DFT results

At the transition-state theory on rev-vdW-DF2//r2SCAN+rVV10 (no better than guessing on published processes) level, the initial uptake of trimethylaluminium with no inhibitor on bare Ru(0001) vs. a-Al2O3 (7.2 OH/nm²) (precursor at 10 Pa) (remark: this method missed its lab check on sticking probabilities; first steps on ideal surfaces, not a film's selectivity; one patch of a glass that a learned potential made; the slab has a lower form; this approach missed its lab check on selectivity; uptake on Ru(0001) may be too high) shows a base-10 logarithm of the uptake rate on Ru(0001) relative to Al2O3 at 150 °C of 0.0, a base-10 logarithm of the uptake rate on Ru(0001) relative to Al2O3 at 250 °C of 0.0 and a base-10 logarithm of the uptake rate on Ru(0001) relative to Al2O3 at 350 °C of 0.0.